Calculated properties

V4InC2Sb (11-20) surface (No. 187), thickness t = 7.7 Å / PET-OMAD-S (machine-learned potential) / surface energy: 2.09 J/m2
niobium hemicarbide (010) surface (No. 62), thickness t = 9.2 Å / PET-OMAD-S (machine-learned potential) / surface energy: 3.10 J/m2
Ti5WGe2Si2 (Cmmm), (010) surface, 4.4 Å film / DFT (r2SCAN) / surface energy: 1.25 J/m2
CaMgPt2Al2 (10-10) surface (No. 164), thickness t = 7.6 Å / DFT (LDA) (remark: doubtful: it includes the strain energy of another functional's geometry) / surface energy: 1.77 J/m2
NbRh2Al3 (110) surface (No. 123), thickness t = 6.2 Å / MS-PBEl (remark: doubtful: it includes the strain energy of another functional's geometry) / surface energy: 2.11 J/m2
PdAg2 (001) surface (No. 62), thickness t = 13.6 Å / HISS (remark: doubtful: it includes the strain energy of another functional's geometry) / surface energy: 0.97 J/m2
B3PAsSb (010) surface (No. 8), thickness t = 8.5 Å / DFT (r2SCAN) / surface energy: 1.44 J/m2
NbIr4Al5 (P4/mmm), (110) surface, 4.2 Å film / DFT-PBEsol / surface energy: 2.25 J/m2
TaCo3 (0001) surface (No. 194), thickness t = 6.2 Å / EAM (force field) / surface energy: 2.01 J/m2
V3Fe2 (110) surface (No. 123), thickness t = 8.1 Å / DFT-PBEsol / surface energy: 2.75 J/m2
SrRu2Ge2 (101) surface (No. 139), thickness t = 11.9 Å / MACE-MPA-0 (machine-learned potential) / surface energy: 1.36 J/m2
La2ScTe2S2 (100) surface (No. 139), thickness t = 9.5 Å / MACE-MPA-0 (machine-learned potential) / surface energy: 0.38 J/m2